Relaxed structures from a DFT study of interstitial Ti in BiSbTe3 (P2/m)

They can include metastable forms and reference structures, such as a clean host or a free molecule. Learned potentials proposed many of the starting structures, and made any amorphous part.

A periodic cell (Bi10Sb10Te30Ti, charge +4), relaxed in r2SCAN+rVV10:
51
Lattice="-7.5259 8.6777 0.0044 5.0161 4.3389 10.3884 2.5098 8.6777 -10.3928" pbc="T T T"
Sb 1.212 10.839 -8.358
Bi -2.475 13.114 -8.266
Te 0.061 8.664 -6.684
Te 0.15 13.03 -6.676
Te 3.685 10.835 -6.598
Te -3.806 15.224 -6.6
Te -1.147 6.514 -3.8
Te -1.171 10.817 -3.803
Te -1.233 15.149 -3.809
Te 2.491 8.687 -3.718
Te -5.114 13.007 -3.738
Te 2.42 13.034 -3.703
Sb 1.327 6.497 -2.065
Bi -2.505 12.918 -2.12
Bi -2.374 8.643 -2.025
Sb 1.311 10.819 -2.03
Sb -6.368 10.868 -2.045
Bi 4.955 13.135 -1.993
Sb 1.123 15.077 -2.025
Bi -2.507 17.223 -1.963
Te 0.05 8.638 -0.059
Te -3.791 10.829 -0.059
Te 0.043 13.074 -0.095
Te -0.014 0.056 0.04
Te 0.027 4.33 0.003
Te -3.693 6.527 0.04
Te 3.783 10.849 -0.008
Te -3.734 15.17 0.006
Te 3.773 15.197 -0.019
Te 0.005 17.301 0.081
Sb -1.202 10.815 1.678
Sb -1.082 6.412 1.974
Bi 2.591 8.578 1.986
Bi -5.137 8.722 2.016
Sb 6.244 10.876 2.005
Bi 2.532 13.126 1.969
Sb -1.073 15.317 1.987
Bi 2.495 4.224 2.066
Te -2.341 8.753 3.598
Te -2.34 12.88 3.641
Te 5.144 8.674 3.677
Te 1.128 10.847 3.666
Te 1.28 6.454 3.769
Te 1.279 15.223 3.798
Ti -1.326 10.807 5.145
Te 3.778 6.55 6.595
Te -3.607 10.838 6.716
Te -0.123 8.846 6.756
Te -0.125 12.915 6.766
Bi 2.579 8.778 8.337
Sb -1.224 10.89 8.678

A periodic cell (Bi10Sb10Te30Ti, charge +2), relaxed in r2SCAN+rVV10:
51
Lattice="-7.5259 8.6777 0.0044 5.0161 4.3389 10.3884 2.5098 8.6777 -10.3928" pbc="T T T"
Te 2.497 8.674 -10.362
Sb 1.24 10.822 -8.361
Bi -2.497 13.062 -8.301
Te 0.063 8.639 -6.721
Te 0.095 12.955 -6.673
Te 3.695 10.823 -6.617
Te -3.855 15.145 -6.609
Te -1.159 6.52 -3.792
Te -1.24 10.781 -3.785
Te -1.298 15.017 -3.765
Te 2.437 8.649 -3.71
Te 2.413 12.936 -3.702
Te -5.158 13.02 -3.668
Bi -2.487 8.615 -2.06
Bi -2.562 12.882 -2.06
Bi -2.48 17.23 -2.06
Sb 1.271 10.77 -2.005
Bi 5.02 13.064 -2.029
Sb 1.156 14.991 -2.019
Sb 1.257 6.544 -1.94
Sb -6.348 10.931 -1.91
Te 0.051 13.077 -0.12
Te 3.776 15.155 -0.063
Te -0.019 4.301 -0.042
Te -3.788 6.482 0.019
Te 3.758 6.501 -0.006
Te -0.064 8.661 0.031
Te 3.752 10.805 -0.042
Te -0.005 17.281 0.025
Te -3.777 10.775 0.071
Bi 2.538 13.105 1.905
Sb -1.117 15.326 1.946
Bi 2.433 4.256 1.988
Bi 2.512 8.602 1.953
Bi -5.062 8.666 2.048
Sb 6.266 10.854 1.968
Sb -1.211 11.027 2.02
Sb -1.198 6.539 2.074
Te 5.101 8.641 3.644
Te -2.442 13.065 3.729
Te 1.217 6.471 3.764
Te 1.331 10.883 3.773
Te 1.228 15.175 3.759
Te -2.547 8.382 3.897
Ti -1.267 10.739 4.791
Te 3.786 6.544 6.633
Te -3.652 10.801 6.59
Te -0.148 8.849 6.659
Te -0.166 12.915 6.697
Bi 2.502 8.76 8.249
Sb -1.262 10.879 8.532

A periodic cell (Bi10Sb10Te30Ti, charge +2, atomic moments summing to 1.5 μB), relaxed in r2SCAN+rVV10:
51
Lattice="-7.5259 8.6777 0.0044 5.0161 4.3389 10.3884 2.5098 8.6777 -10.3928" pbc="T T T"
Te 2.49 8.694 -10.365
Sb 1.232 10.825 -8.381
Bi -2.505 13.057 -8.318
Te 0.073 8.653 -6.706
Te 0.093 12.983 -6.683
Te 3.69 10.833 -6.625
Te -3.835 15.166 -6.621
Te -1.175 6.493 -3.792
Te -1.232 10.792 -3.788
Te -1.263 15.075 -3.78
Te 2.436 8.66 -3.713
Te -5.14 13.012 -3.69
Te 2.412 12.982 -3.694
Bi -2.475 8.606 -2.072
Bi -2.543 12.915 -2.068
Sb 1.277 6.515 -1.984
Sb 1.262 10.777 -2.005
Bi 5.007 13.057 -2.025
Sb 1.148 15.036 -2.01
Bi -2.492 17.248 -2.037
Sb -6.372 10.912 -1.941
Te -0.006 4.302 -0.044
Te -3.77 6.497 0.025
Te -0.035 8.659 -0.001
Te -3.766 10.798 0.03
Te 3.755 10.819 -0.032
Te 0.006 13.024 -0.037
Te -3.767 15.163 -0.016
Te 3.76 15.158 -0.044
Te -0.014 17.296 0.035
Sb -1.248 10.913 1.894
Bi 2.453 4.268 2.003
Sb -1.198 6.485 2.038
Bi 2.511 8.605 1.971
Bi -5.09 8.681 2.033
Sb 6.252 10.851 1.978
Bi 2.525 13.097 1.974
Sb -1.146 15.299 1.953
Te -2.494 8.493 3.749
Te 5.098 8.656 3.653
Te 1.321 10.844 3.737
Te -2.444 13.044 3.662
Te 1.219 6.468 3.759
Te 1.215 15.189 3.772
Ti -1.247 10.751 4.92
Te 3.788 6.538 6.629
Te -3.667 10.81 6.643
Te -0.136 8.765 6.74
Te -0.165 12.916 6.734
Bi 2.534 8.732 8.318
Sb -1.271 10.859 8.566

A periodic cell (Bi10Sb10Te30Ti, atomic moments summing to 1.5 μB), relaxed in r2SCAN+rVV10:
51
Lattice="-7.5259 8.6777 0.0044 5.0161 4.3389 10.3884 2.5098 8.6777 -10.3928" pbc="T T T"
Sb 1.244 10.808 -8.431
Bi -2.506 13.045 -8.322
Te 0.1 8.654 -6.737
Te 0.096 12.947 -6.706
Te 3.694 10.844 -6.638
Te -3.848 15.139 -6.614
Te -1.237 10.826 -3.764
Te -1.29 15.035 -3.766
Te -1.125 6.556 -3.745
Te 2.436 8.674 -3.697
Te 2.428 12.954 -3.705
Te -5.145 13.078 -3.64
Bi -2.515 8.64 -2.05
Bi -2.458 17.257 -2.056
Sb 1.257 10.79 -1.999
Bi -2.552 12.942 -2.009
Bi 5.058 13.061 -2.016
Sb 1.193 14.988 -2.026
Sb 1.248 6.582 -1.917
Sb -6.317 10.948 -1.898
Te -0.026 4.323 -0.054
Te 0.062 13.104 -0.094
Te 3.773 15.184 -0.095
Te 0.005 0.01 0.015
Te -3.791 6.502 0.016
Te 3.764 10.828 -0.038
Te -3.73 15.198 0.013
Te 0.016 17.319 -0.002
Te -0.073 8.727 0.058
Te -3.757 10.81 0.123
Sb 6.292 10.852 1.937
Sb -1.168 15.31 1.948
Bi 2.437 4.317 2.016
Bi 2.494 8.671 1.989
Sb -1.239 11.103 2.019
Bi 2.532 13.08 1.969
Sb -1.246 6.538 2.062
Bi -4.997 8.672 2.1
Te 5.108 8.668 3.646
Te -2.489 13.154 3.717
Te 1.184 6.519 3.768
Te 1.465 10.891 3.818
Te 1.215 15.175 3.772
Te -2.539 8.361 3.931
Ti -1.221 10.718 4.745
Te -0.121 8.862 6.624
Te -3.671 10.815 6.582
Te 3.814 6.558 6.652
Te -0.15 12.961 6.685
Bi 2.51 8.74 8.289
Sb -1.262 10.854 8.461

A periodic cell (Bi10Sb10Te30Ti, atomic moments summing to 2.7 μB), relaxed in r2SCAN+rVV10:
51
Lattice="-7.5259 8.6777 0.0044 5.0161 4.3389 10.3884 2.5098 8.6777 -10.3928" pbc="T T T"
Sb 1.237 10.786 -8.469
Bi -2.463 13.03 -8.341
Te 0.084 8.683 -6.716
Te 0.128 12.954 -6.73
Te 3.736 10.883 -6.616
Te -3.831 15.119 -6.602
Ti -2.505 17.324 -5.332
Te -1.183 6.504 -3.785
Te -1.183 10.872 -3.765
Te 2.512 8.689 -3.706
Te -5.125 12.99 -3.7
Te 2.38 13.1 -3.677
Te -1.266 15.235 -3.744
Sb 1.272 6.44 -2.009
Bi -2.451 8.666 -2.045
Sb -6.306 10.77 -2.027
Sb 1.23 10.937 -1.967
Bi -2.561 12.977 -2.045
Bi 4.977 13.017 -2.044
Sb 1.285 15.251 -1.939
Bi -2.514 17.348 -1.869
Te 0.025 4.361 -0.006
Te -3.756 6.492 -0.046
Te 0.01 8.672 -0.015
Te -3.759 10.86 -0.02
Te 3.752 10.878 0.044
Te -0.012 12.991 -0.019
Te 7.499 12.988 -0.029
Te -3.755 15.169 0.023
Te 3.766 15.182 -0.022
Te 0.033 17.383 0.033
Sb -1.222 6.431 1.936
Bi -5.001 8.699 1.921
Bi 2.561 4.366 2.044
Bi 2.463 8.688 2.035
Sb -1.247 10.918 1.965
Sb 6.266 10.898 1.964
Sb -1.219 15.253 2.011
Bi 2.459 13.028 2.053
Te 1.194 6.488 3.748
Te 5.093 8.647 3.672
Te -2.436 8.655 3.69
Te -2.398 13.011 3.691
Te 1.194 10.849 3.771
Te 1.222 15.218 3.771
Te 3.797 6.467 6.6
Te -3.747 10.823 6.629
Te -0.069 8.68 6.712
Te -0.07 13.037 6.702
Bi 2.567 8.675 8.342
Sb -1.254 10.791 8.405

A periodic cell (Bi10Sb10Te30Ti, charge -2), relaxed in r2SCAN+rVV10 with forces of up to 0.10 eV/Å left:
51
Lattice="-7.5259 8.6777 0.0044 5.0161 4.3389 10.3884 2.5098 8.6777 -10.3928" pbc="T T T"
Sb 1.255 10.77 -8.527
Bi -2.506 13 -8.345
Te 0.117 8.648 -6.775
Te 0.127 12.944 -6.774
Te 3.664 10.818 -6.648
Te -3.822 15.122 -6.629
Te -1.269 10.837 -3.751
Te -1.318 15.025 -3.808
Te -1.109 6.61 -3.662
Te 2.408 8.663 -3.665
Te 2.454 12.919 -3.72
Te -5.206 13.151 -3.552
Bi -2.593 8.668 -2.051
Bi 5.164 13.019 -2.058
Sb 1.241 14.961 -2.079
Bi -2.442 17.233 -2.077
Sb 1.259 10.808 -1.989
Bi -2.554 12.962 -1.99
Sb 1.203 6.65 -1.816
Sb -6.26 11.015 -1.817
Te 3.772 10.825 -0.054
Te 0.073 13.137 -0.116
Te 3.76 15.167 -0.134
Te -0.065 4.356 -0.02
Te -3.817 6.498 -0.002
Te -7.482 8.655 -0.005
Te 0.004 17.264 0.004
Te -0.134 8.837 0.112
Te -3.71 15.195 0.064
Te -3.784 10.87 0.174
Sb 6.302 10.834 1.888
Sb -1.26 6.485 1.969
Bi 2.459 8.677 1.986
Sb -1.252 11.179 2.022
Bi 2.539 13.047 1.99
Sb -1.215 15.273 1.986
Bi 2.403 4.35 2.08
Bi -4.952 8.678 2.153
Te 5.104 8.688 3.639
Te 1.124 6.57 3.773
Te -2.565 13.167 3.831
Te 1.237 15.157 3.806
Te 1.606 10.862 3.913
Te -2.494 8.46 4.034
Ti -1.104 10.715 4.649
Te -0.124 8.834 6.514
Te -3.673 10.758 6.498
Te -0.233 12.844 6.587
Te 3.86 6.566 6.67
Bi 2.511 8.696 8.281
Sb -1.278 10.803 8.384

A periodic cell (Bi10Sb10Te30Ti, charge -1, atomic moments summing to 0.9 μB), relaxed in r2SCAN+rVV10:
51
Lattice="-7.5259 8.6777 0.0044 5.0161 4.3389 10.3884 2.5098 8.6777 -10.3928" pbc="T T T"
Sb 1.228 10.799 -8.462
Bi -2.52 13.035 -8.321
Te 0.111 8.65 -6.753
Te 0.099 12.946 -6.733
Te 3.686 10.843 -6.648
Te -3.845 15.131 -6.611
Te -1.248 10.835 -3.768
Te -1.313 15.037 -3.789
Te -1.094 6.56 -3.722
Te 2.421 8.666 -3.683
Te 2.425 12.94 -3.709
Te -5.161 13.094 -3.611
Bi -2.521 8.637 -2.062
Bi -2.447 17.251 -2.066
Sb 1.257 10.79 -2
Bi -2.547 12.957 -2.002
Bi 5.081 13.063 -2.017
Sb 1.204 14.961 -2.036
Sb 1.238 6.602 -1.876
Sb -6.27 10.971 -1.843
Te -0.065 4.326 -0.06
Te 0.068 13.1 -0.088
Te 3.745 15.175 -0.11
Te -3.791 6.498 0.008
Te -7.518 8.683 0.015
Te 3.767 10.825 -0.04
Te -3.7 15.2 0.035
Te 0.022 17.311 -0.009
Te -0.085 8.752 0.067
Te -3.76 10.815 0.135
Sb 6.291 10.849 1.92
Sb -1.181 15.302 1.943
Bi 2.399 4.317 1.997
Sb -1.26 6.546 2.039
Bi 2.486 8.688 2.001
Sb -1.272 11.153 2.026
Bi 2.522 13.041 2.001
Bi -4.994 8.673 2.115
Te 5.114 8.666 3.635
Te -2.531 13.153 3.703
Te 1.177 6.522 3.758
Te 1.235 15.165 3.792
Te -2.52 8.385 3.939
Te 1.56 10.862 3.906
Ti -1.17 10.738 4.712
Te -0.154 8.871 6.596
Te -3.674 10.819 6.569
Te 3.829 6.549 6.655
Te -0.158 12.962 6.675
Bi 2.514 8.703 8.272
Sb -1.254 10.848 8.444

A periodic cell (Bi10Sb10Te30Ti, charge +1, atomic moments summing to 0.9 μB), relaxed in r2SCAN+rVV10:
51
Lattice="-7.5259 8.6777 0.0044 5.0161 4.3389 10.3884 2.5098 8.6777 -10.3928" pbc="T T T"
Te 2.506 8.675 -10.361
Sb 1.239 10.809 -8.39
Bi -2.511 13.043 -8.317
Te 0.073 8.639 -6.725
Te 0.087 12.947 -6.688
Te 3.699 10.826 -6.626
Te -3.859 15.13 -6.616
Te -1.155 6.527 -3.78
Te -1.238 10.799 -3.774
Te -1.287 15.022 -3.762
Te 2.434 8.657 -3.708
Te 2.42 12.945 -3.705
Te -5.145 13.029 -3.66
Bi -2.502 8.618 -2.061
Bi -2.478 17.235 -2.056
Sb 1.262 10.772 -2.002
Bi -2.557 12.903 -2.039
Bi 5.032 13.057 -2.025
Sb 1.175 14.991 -2.018
Sb 1.253 6.547 -1.937
Sb -6.337 10.921 -1.908
Te 0.06 13.088 -0.114
Te 3.783 15.167 -0.075
Te -0.018 4.299 -0.05
Te -3.782 6.484 0.018
Te -0.07 8.678 0.032
Te 3.753 10.808 -0.04
Te -3.766 15.169 -0.006
Te -0.001 17.303 0.009
Te -3.77 10.781 0.083
Bi 2.535 13.102 1.936
Sb -1.154 15.298 1.947
Bi 2.436 4.279 1.997
Bi 2.498 8.613 1.97
Sb 6.273 10.839 1.952
Sb -1.217 11.052 2.016
Sb -1.242 6.521 2.06
Bi -5.034 8.66 2.067
Te 5.098 8.645 3.646
Te 1.351 10.881 3.733
Te -2.463 13.124 3.709
Te 1.188 6.475 3.763
Te 1.209 15.168 3.764
Te -2.554 8.339 3.91
Ti -1.276 10.697 4.788
Te 3.794 6.543 6.637
Te -3.661 10.794 6.605
Te -0.119 8.846 6.665
Te -0.16 12.93 6.702
Bi 2.517 8.742 8.266
Sb -1.258 10.854 8.514

A periodic cell (Bi10Sb10Te30Ti, charge +1, atomic moments summing to 2.1 μB), relaxed in r2SCAN+rVV10:
51
Lattice="-7.5259 8.6777 0.0044 5.0161 4.3389 10.3884 2.5098 8.6777 -10.3928" pbc="T T T"
Te 2.492 8.682 -10.377
Sb 1.232 10.806 -8.417
Bi -2.509 13.041 -8.329
Te 0.083 8.654 -6.72
Te 0.093 12.959 -6.703
Te 3.685 10.832 -6.636
Te -3.833 15.149 -6.618
Te -1.155 6.511 -3.775
Te -1.238 10.8 -3.775
Te -1.28 15.064 -3.784
Te 2.433 8.667 -3.705
Te -5.142 13.038 -3.665
Te 2.416 12.983 -3.703
Bi -2.499 8.605 -2.075
Sb 1.262 6.535 -1.968
Sb 1.257 10.783 -2.005
Bi -2.543 12.926 -2.039
Bi 5.026 13.046 -2.023
Sb 1.152 15.027 -2.028
Bi -2.481 17.251 -2.042
Sb -6.362 10.917 -1.933
Te -0.015 4.306 -0.057
Te 3.751 15.168 -0.073
Te -3.779 6.487 0.015
Te -0.049 8.689 0.022
Te 3.758 10.821 -0.035
Te 0.009 13.033 -0.031
Te -3.751 15.167 -0.007
Te -0.008 17.296 0.023
Te -3.751 10.799 0.067
Sb -1.237 10.96 1.923
Bi 2.444 4.281 2.011
Sb -1.219 6.49 2.041
Bi 2.5 8.63 1.976
Sb 6.264 10.845 1.971
Bi 2.517 13.07 1.982
Sb -1.165 15.288 1.966
Bi -5.05 8.671 2.064
Te 5.098 8.656 3.657
Te -2.478 13.065 3.674
Te 1.202 6.487 3.759
Te -2.522 8.446 3.806
Te 1.412 10.846 3.785
Te 1.215 15.175 3.775
Ti -1.228 10.735 4.847
Te 3.796 6.532 6.636
Te -3.679 10.803 6.621
Te -0.136 8.778 6.697
Te -0.158 12.909 6.712
Bi 2.516 8.718 8.312
Sb -1.283 10.843 8.525

A periodic cell (Bi10Sb10Te30Ti, charge +3, atomic moments summing to 0.8 μB), relaxed in r2SCAN+rVV10:
51
Lattice="-7.5259 8.6777 0.0044 5.0161 4.3389 10.3884 2.5098 8.6777 -10.3928" pbc="T T T"
Te 2.493 8.744 -10.329
Sb 1.217 10.848 -8.356
Bi -2.472 13.105 -8.293
Te 0.065 8.665 -6.683
Te 0.131 13.05 -6.67
Te 3.694 10.855 -6.594
Te -3.803 15.215 -6.601
Te -1.154 6.497 -3.805
Te -1.175 10.821 -3.805
Te -1.221 15.148 -3.801
Te 2.477 8.679 -3.724
Te -5.1 12.981 -3.738
Te 2.434 13.03 -3.698
Sb 1.323 6.492 -2.055
Bi -2.505 12.927 -2.104
Bi -2.377 8.634 -2.048
Sb 1.309 10.812 -2.031
Sb -6.362 10.884 -2.021
Bi 4.992 13.106 -1.998
Sb 1.138 15.062 -1.998
Bi -2.495 17.243 -1.998
Te 0.058 8.615 -0.088
Te 0.045 13.06 -0.086
Te 0.02 4.331 0.005
Te -3.716 6.536 0.034
Te -3.773 10.821 -0.046
Te 3.783 10.847 -0.01
Te -3.742 15.168 -0.004
Te 3.777 15.2 -0.007
Te 0 17.312 0.065
Sb -1.208 10.801 1.71
Bi 2.49 4.248 2.039
Sb -1.113 6.432 1.97
Bi 2.572 8.59 1.988
Bi -5.114 8.728 2.047
Sb 6.251 10.883 2.002
Bi 2.529 13.12 1.983
Sb -1.094 15.315 1.964
Te -2.351 8.746 3.589
Te -2.343 12.887 3.593
Te 5.137 8.667 3.672
Te 1.178 10.848 3.658
Te 1.263 6.461 3.762
Te 1.261 15.222 3.781
Ti -1.27 10.829 5.172
Te 3.787 6.547 6.607
Te -3.656 10.84 6.724
Te -0.12 8.818 6.783
Te -0.124 12.944 6.775
Bi 2.576 8.763 8.355
Sb -1.25 10.891 8.656

A periodic cell (Bi10Sb10Te30Ti, charge +4), relaxed in r2SCAN+rVV10 with forces of up to 0.11 eV/Å left:
51
Lattice="-7.5259 8.6777 0.0044 5.0161 4.3389 10.3884 2.5098 8.6777 -10.3928" pbc="T T T"
Te 2.471 8.615 -10.29
Bi -2.476 13.158 -8.417
Sb 1.221 10.867 -8.319
Te 0.101 8.648 -6.656
Te 3.706 10.868 -6.572
Te 0.037 13.001 -6.648
Te -3.76 15.222 -6.556
Te -1.161 10.861 -3.762
Te -1.193 15.14 -3.762
Te -1.262 6.572 -3.724
Te 2.362 8.669 -3.671
Te 2.455 13.025 -3.69
Te -5.149 13.011 -3.573
Bi -2.525 17.251 -2.109
Bi -2.496 8.801 -2.043
Sb 1.319 10.87 -1.997
Bi 5.024 12.924 -1.981
Bi -2.368 12.969 -1.982
Sb 1.301 15.147 -1.973
Sb 1.07 6.648 -1.877
Sb -6.354 10.859 -1.636
Te 0.003 17.401 -0.058
Te -3.769 6.519 0.024
Te 3.71 6.497 -0.002
Te -0.027 8.699 0.034
Te 3.776 10.842 0.036
Te 0.016 12.974 0.009
Te 3.756 15.177 0.029
Te -0.053 4.384 0.089
Te -3.769 10.867 0.067
Sb -1.299 15.146 1.785
Bi 2.384 4.369 2.044
Bi 2.592 12.885 1.99
Sb -1.312 6.529 2.103
Bi 2.437 8.591 2.068
Bi -5.003 8.765 2.117
Sb -1.183 10.874 2.128
Sb 6.411 10.928 2.088
Te 5.141 8.532 3.679
Te -2.396 13.122 3.672
Te 1.119 15.202 3.704
Te 1.156 6.507 3.825
Te -2.419 8.691 3.774
Te 1.229 10.821 3.816
Ti -1.043 15.311 5.347
Te -3.763 10.803 6.622
Te 3.876 6.516 6.718
Te -0.116 8.667 6.731
Te -0.159 13.157 6.751
Bi 2.453 8.747 8.397
Sb -1.421 10.69 8.454

A periodic cell (Bi10Sb10Te30Ti, charge +3, atomic moments summing to 0.8 μB), relaxed in r2SCAN+rVV10 with forces of up to 0.18 eV/Å left:
51
Lattice="-7.5259 8.6777 0.0044 5.0161 4.3389 10.3884 2.5098 8.6777 -10.3928" pbc="T T T"
Sb 1.23 10.832 -8.397
Bi -2.467 13.103 -8.311
Te 0.071 8.673 -6.691
Te 0.129 12.999 -6.684
Te 3.684 10.833 -6.614
Te -3.79 15.217 -6.6
Te -1.174 6.521 -3.782
Te -1.18 10.822 -3.774
Te -1.236 15.143 -3.781
Te 2.458 8.701 -3.704
Te -5.134 13.032 -3.687
Te 2.418 13.01 -3.669
Bi -2.516 12.932 -2.103
Sb 1.301 6.543 -2.021
Bi -2.405 8.648 -2.017
Sb 1.293 10.819 -1.985
Bi 5.003 13.086 -1.989
Sb 1.121 15.036 -1.959
Bi -2.504 17.258 -1.977
Sb -6.397 10.963 -1.912
Te 0.001 4.37 0.008
Te -3.757 6.52 0.001
Te 3.775 6.521 0.02
Te 0.023 8.645 -0.015
Te -7.506 8.683 0.008
Te -3.768 10.838 -0.01
Te 3.773 10.847 0.015
Te 0.005 13.055 -0.047
Te 3.761 15.182 -0.005
Te -0.012 17.303 0.058
Sb -1.255 10.819 1.832
Bi 2.56 8.589 1.991
Bi -5.087 8.711 2.032
Sb 6.26 10.883 2.018
Bi 2.51 13.117 2.003
Sb -1.125 15.289 2.035
Bi 2.458 4.257 2.051
Sb -1.162 6.518 2.071
Te 5.128 8.679 3.695
Te -2.383 8.751 3.675
Te 1.145 10.861 3.735
Te -2.385 12.887 3.67
Te 1.25 6.464 3.782
Te 1.265 15.251 3.787
Ti -1.134 11.01 5.484
Te 3.795 6.546 6.645
Te -3.74 10.831 6.647
Te -0.085 8.686 6.716
Te -0.045 13.168 6.705
Bi 2.547 8.761 8.343
Sb -1.266 10.758 8.568

A periodic cell (Bi10Sb10Te30Ti, charge +2, atomic moments summing to 1.6 μB), relaxed in r2SCAN+rVV10 with forces of up to 0.22 eV/Å left:
51
Lattice="-7.5259 8.6777 0.0044 5.0161 4.3389 10.3884 2.5098 8.6777 -10.3928" pbc="T T T"
Te 2.474 8.668 -10.333
Sb 1.211 10.902 -8.398
Bi -2.527 13.143 -8.403
Te 0.063 8.7 -6.711
Te 0.042 13.042 -6.699
Te 3.682 10.901 -6.611
Te -3.799 15.25 -6.601
Te -1.275 6.578 -3.773
Te -1.202 10.871 -3.804
Te -1.238 15.187 -3.791
Te 2.375 8.693 -3.719
Te 2.424 13.057 -3.711
Te -5.167 12.999 -3.596
Bi -2.453 12.998 -2.056
Bi -2.548 17.302 -2.076
Sb 1.119 6.585 -2
Bi -2.482 8.788 -2.023
Sb 1.27 10.869 -2.033
Bi 5.002 12.945 -2.009
Sb 1.253 15.184 -2.008
Sb -6.308 10.904 -1.771
Te -0.003 13.007 -0.056
Te -0.025 17.409 -0.05
Te 3.711 6.512 -0.04
Te -3.788 6.551 -0.01
Te -0.01 8.705 -0.009
Te -3.767 10.901 0.043
Te 3.738 10.863 -0.014
Te 3.734 15.211 -0.017
Te -0.052 4.42 0.057
Sb -1.255 15.179 1.743
Sb -1.302 6.544 2.014
Bi 2.457 8.639 2.036
Sb -1.175 10.824 1.995
Sb 6.374 10.996 1.987
Bi 2.508 12.97 1.98
Bi 2.419 4.414 2.055
Bi -5.025 8.788 2.087
Te 5.106 8.625 3.597
Te -2.411 13.038 3.63
Te -2.424 8.721 3.716
Te 1.181 15.214 3.671
Te 1.162 6.551 3.795
Te 1.218 10.847 3.764
Ti -1.282 15.209 5.125
Te -3.781 10.826 6.598
Te 3.814 6.523 6.713
Te -0.116 8.719 6.694
Te -0.152 13.144 6.789
Bi 2.459 8.786 8.393
Sb -1.394 10.762 8.37

A periodic cell (Bi10Sb10Te30Ti, charge +2, atomic moments summing to 1.5 μB), relaxed in r2SCAN+rVV10:
51
Lattice="-7.5259 8.6777 0.0044 5.0161 4.3389 10.3884 2.5098 8.6777 -10.3928" pbc="T T T"
Sb 1.252 10.759 -8.414
Bi -2.431 12.997 -8.347
Te 0.091 8.679 -6.675
Te 3.796 10.795 -6.685
Te 0.143 12.941 -6.706
Te -3.77 15.201 -6.688
Ti -2.498 17.355 -5.215
Te -1.176 6.509 -3.792
Te -1.195 10.861 -3.763
Te -5.138 12.986 -3.709
Te 2.367 13.092 -3.699
Te -1.274 15.237 -3.712
Te -1.249 19.5 -3.709
Te 2.526 8.688 -3.645
Bi -2.44 8.658 -2.051
Bi 4.939 13.035 -2.053
Sb 1.243 6.419 -1.975
Sb -6.305 10.762 -2.048
Sb 1.216 10.944 -1.963
Bi -2.579 12.965 -2.049
Sb 1.276 15.271 -1.98
Bi -2.522 17.395 -1.781
Te -3.733 6.45 -0.064
Te 7.476 12.994 -0.068
Te 0.013 4.37 -0.006
Te 0.001 8.676 -0.009
Te -3.756 10.873 -0.039
Te -0.007 12.989 -0.006
Te -3.769 15.159 0.032
Te 3.767 15.186 -0.011
Te 3.74 10.903 0.05
Te 0.054 17.376 0.053
Bi -4.993 8.627 1.765
Sb -1.214 6.408 1.947
Bi 2.587 4.391 2.037
Bi 2.445 8.696 2.04
Sb -1.235 10.944 1.958
Sb 6.24 10.897 1.978
Sb -1.215 15.271 2.044
Bi 2.45 13.046 2.085
Te -2.52 8.67 3.632
Te 1.199 6.493 3.75
Te 5.102 8.691 3.684
Te -2.381 13.044 3.704
Te 1.18 10.849 3.777
Te 1.227 15.223 3.8
Te 3.795 6.464 6.577
Te -0.083 8.675 6.664
Te -0.08 13 6.693
Bi 2.58 8.646 8.283
Sb -1.22 10.793 8.39

A periodic cell (Bi10Sb10Te30Ti, charge -2), relaxed in r2SCAN+rVV10:
51
Lattice="-7.5259 8.6777 0.0044 5.0161 4.3389 10.3884 2.5098 8.6777 -10.3928" pbc="T T T"
Sb 1.421 11.038 -8.389
Bi -2.446 12.993 -8.309
Te 0.12 13.004 -6.658
Te -3.693 15.178 -6.579
Te 0.048 8.553 -6.156
Te 2.619 8.73 -3.786
Te -1.176 10.831 -3.77
Te 2.49 12.937 -3.834
Te -1.277 6.392 -3.723
Te -5.174 12.965 -3.677
Te -1.133 15.158 -3.729
Bi 5.02 12.967 -2.218
Sb 1.365 10.808 -2.145
Sb 1.257 6.389 -2.013
Bi -2.466 8.625 -2.021
Sb -6.274 10.834 -1.971
Bi -2.408 12.955 -2.024
Bi -2.46 17.324 -2.047
Sb 1.256 15.166 -1.924
Te 0.102 4.461 -0.11
Te -0.051 12.941 -0.102
Te -3.738 15.204 -0.053
Te 0.135 17.179 -0.102
Te -3.743 6.485 0.025
Te 0.045 8.663 -0.026
Te -3.789 10.82 -0.038
Te 3.855 10.888 0.018
Te 7.483 12.984 0.033
Te 3.834 15.065 0.087
Ti 5.109 12.957 1.74
Sb -1.22 10.788 1.921
Bi 2.55 4.35 1.996
Sb -1.195 6.555 1.98
Bi -5.033 8.69 2.044
Bi 2.549 8.703 2.003
Sb 6.507 10.608 1.99
Sb -1.238 15.147 1.96
Bi 2.268 13.006 2.123
Te -2.383 12.963 3.646
Te 1.254 6.485 3.739
Te 5.103 8.577 3.671
Te -2.399 8.658 3.669
Te 1.324 2.186 3.771
Te 1.169 10.739 3.793
Te 1.19 15.248 3.833
Te 3.777 6.511 6.581
Te -3.619 10.838 6.587
Te -0.092 8.653 6.749
Te -0.072 13.012 6.739
Bi 2.512 8.591 8.4
Sb -1.268 10.798 8.445
